Calculated properties

When In₂Cu₃Pd₄ (#12) is calculated with optB88-vdW, the average DOS within approximately ±0.4 eV of the Fermi level is 0.357 states/eV per atom.
We ran rev-vdW-DF2 on IrGe₂ (#12) (remark: doubtful) and found that its average DOS within approximately ±0.4 eV of the Fermi level is 0.349 states/eV per atom.
When In2GaBSb4 (Pmm2) is calculated with r²SCAN, the average DOS within approximately ±0.4 eV of the Fermi level is 0.060 states/eV per atom.
When aluminum incorporated on the silicon sublattice (next to 4 Ir and 1 Si) in RhIr₃La₂Si₄ (#21) (1-in-12 replacement) is calculated with HSE06, the average DOS within approximately ±0.4 eV of the Fermi level is 0.287 states/eV per atom.
When nickel incorporated on the copper sublattice (next to 6 Ag and 6 Cu) in Al₂Cu₂Ag₃ (#160) (1-in-8 replacement) is calculated with r²SCAN, the average DOS within approximately ±0.4 eV of the Fermi level is 0.313 states/eV per atom.
We ran r²SCAN on Ag₃Au₂Ni₄ (#12) and found that its average DOS within approximately ±0.4 eV of the Fermi level is 0.974 states/eV per atom, its electron spin polarization in an energy window around EF is -60.21 % and its largest local spin magnetic moment μ_spin is 0.516 μB.
When a neutral palladium-site vacancy in In₄CuPd (#97) (supercell size: 24 atoms) is calculated with WC (remark: doubtful), the average DOS within approximately ±0.4 eV of the Fermi level is 0.387 states/eV per atom.
When a neutral carbon-site vacancy (site 2 of 2) in Nb₂Zr₄C₃N₃ (#12) (supercell size: 36 atoms) is calculated with r2SCAN+rVV10, the average DOS within approximately ±0.4 eV of the Fermi level is 0.288 states/eV per atom.
When silver incorporated on the platinum sublattice in PtMn₃Nb₂ (#166) (1-in-4 replacement) is calculated with GGA-PBEsol, the average DOS within approximately ±0.4 eV of the Fermi level is 1.120 states/eV per atom.
When iridium incorporated on the germanium sublattice in Co₇Ti₄Ge₆ (#229) (1-in-12 replacement) is calculated with HSE12s, the average DOS within approximately ±0.4 eV of the Fermi level is 0.294 states/eV per atom.
We ran GGA-PBEsol on germanium incorporated on the gallium sublattice (12-fold site) in Ga₅IrZr (#123) (1-in-20 replacement) and found that its average DOS within approximately ±0.4 eV of the Fermi level is 0.390 states/eV per atom.
When Ti₆SnGePt (#174) is calculated with HISS, the average DOS within approximately ±0.4 eV of the Fermi level is 0.629 states/eV per atom and the energy of mixing ΔE_mix (reference states: Ti₆Ge₂Pt and Ti₆Sn₂Pt, both in space group P6̄2m) is -8.217 meV/atom.
When cobalt incorporated on the manganese sublattice in AlMn₂ (#139) (1-in-18 replacement) is calculated with LDA, the average DOS within approximately ±0.4 eV of the Fermi level is 0.906 states/eV per atom.
We ran LDA on bismuth incorporated on the iron sublattice in Heusler FeCo₂Si (doped with 25% bismuth) and found that its average DOS within approximately ±0.4 eV of the Fermi level is 1.069 states/eV per atom, its electron spin polarization in an energy window around EF is -49.37 %, its net spin magnetic moment per cell is 15.66 μB and its largest local spin magnetic moment μ_spin is 2.628 μB.
We ran LDA on zinc incorporated on the copper sublattice in CuAuSrSi₂ (#119) (1-in-5 replacement) and found that its average DOS within approximately ±0.4 eV of the Fermi level is 0.301 states/eV per atom.
We ran r²SCAN on a neutral tellurium-site vacancy in Pd₆TaTe (#123) (supercell size: 32 atoms) and found that its average DOS within approximately ±0.4 eV of the Fermi level is 0.465 states/eV per atom.
We ran LDA on a neutral nickel-site vacancy (next to 2 In, 6 Ni and 3 Sb) in BiIn₂Ni₆Sb (#187) (supercell size: 30 atoms) and found that its average DOS within approximately ±0.4 eV of the Fermi level is 0.622 states/eV per atom.
We ran HSE12s on In₂AuAgTe₈ (#2) and found that its average DOS within approximately ±0.4 eV of the Fermi level is 0.222 states/eV per atom.
When Ti6Ir7Al16 (Fm-3m) is calculated with optB86b-vdW (remark: doubtful), the average DOS within approximately ±0.4 eV of the Fermi level is 0.533 states/eV per atom.
When cadmium incorporated on the titanium sublattice in NbTiBa₂O₆ (#225) (1-in-4 replacement) is calculated with r²SCAN, the average DOS within approximately ±0.4 eV of the Fermi level is 0.123 states/eV per atom.
When NiY₂Ge₃ (#191) is calculated with PBEsol+SOC, the average DOS within approximately ±0.4 eV of the Fermi level is 0.394 states/eV per atom.
When cobalt incorporated on the ruthenium sublattice in Ir₃Ru (#194) (1-in-6 replacement) is calculated with MS0, the average DOS within approximately ±0.4 eV of the Fermi level is 1.050 states/eV per atom, the electron spin polarization in an energy window around EF is -2.72 %, the net spin magnetic moment per cell is 2.694 μB and the largest local spin magnetic moment μ_spin is 2.108 μB.
We ran HSE06 on tungsten incorporated on the zirconium sublattice in Co₂ZrY (#123) (1-in-8 replacement) and found that its average DOS within approximately ±0.4 eV of the Fermi level is 0.443 states/eV per atom, its electron spin polarization in an energy window around EF is 24.64 %, its net spin magnetic moment per cell is 13.22 μB and its largest local spin magnetic moment μ_spin is 1.677 μB.
When a neutral tantalum-on-niobium antisite defect (site 2 of 2) in TiNb₂Ta₄C₇ (#8) (supercell size: 42 atoms) is calculated with r2SCAN+rVV10+SOC (remark: doubtful), the average DOS within approximately ±0.4 eV of the Fermi level is 0.327 states/eV per atom.
When Pt₃RuSr₂Ge₄ (#115) is calculated with SOGGA11, the average DOS within approximately ±0.4 eV of the Fermi level is 0.433 states/eV per atom.
When a neutral Ir vacancy (5-fold site) in Zr2Ir3PtSi4 (P-4m2) (40-atom cell) is calculated with AM05, the average DOS within approximately ±0.4 eV of the Fermi level is 0.394 states/eV per atom.
We ran PBEsol+D3 on In₂Bi₂Sb₂Te₉ (#8) and found that its average DOS within approximately ±0.4 eV of the Fermi level is 0.209 states/eV per atom.
We ran GGA-PBEsol on inverse Heusler CoFe₂Ge and found that its average DOS within approximately ±0.4 eV of the Fermi level is 0.648 states/eV per atom, its electron spin polarization in an energy window around EF is -3.07 %, its VRH shear modulus G is 86.08 GPa, its Hill-averaged Young's modulus is 229.1 GPa, its elastic stiffness coefficient c11 is 283.7 GPa and its elastic stiffness coefficient c12 is 197.0 GPa.
When lithium incorporated on the gallium sublattice (site 2 of 3) in SnGa₄Zn₃La₂ (#21) (1-in-12 replacement) is calculated with r²SCAN, the average DOS within approximately ±0.4 eV of the Fermi level is 0.297 states/eV per atom.
We ran HSE06 on tin incorporated on the aluminum sublattice (site 2 of 3) in Al₄Ag₃AuSr₂ (#21) (1-in-12 replacement) and found that its average DOS within approximately ±0.4 eV of the Fermi level is 0.374 states/eV per atom.
When indium incorporated on the magnesium sublattice in RhY₂Mg (#123) (1-in-8 replacement) is calculated with GGA-PBEsol, the average DOS within approximately ±0.4 eV of the Fermi level is 0.762 states/eV per atom.
When Br substituting for Te (site 2 of 2) in Pt3Se4Te2 (R3) (1 in 8) is calculated with TM, the average DOS within approximately ±0.4 eV of the Fermi level is 0.345 states/eV per atom.